With transition-state theory on rev-vdW-DF2 on r2SCAN+rVV10 geometries, we obtain for one Ar atom in amorphous SiO2 of low density (remark: not checked against measurements; the glass is a bond-switching model; uncertain by an order of magnitude or more; a real film may be far more permeable; in some cells the top is approximate, as no saddle converged) a log10 of the permeability in mol/(m s Pa) (dilute gas, 25 °C, median over 5 cells) of -15.8, a log10 of the permeability in mol/(m s Pa) (dilute gas, 200 °C, median over 5 cells) of -15.0, a log10 of the permeability in mol/(m s Pa) (dilute gas, 400 °C, median over 5 cells) of -14.6 and a log10 of the permeability in mol/(m s Pa) (dilute gas, 900 °C, median over 5 cells) of -14.1.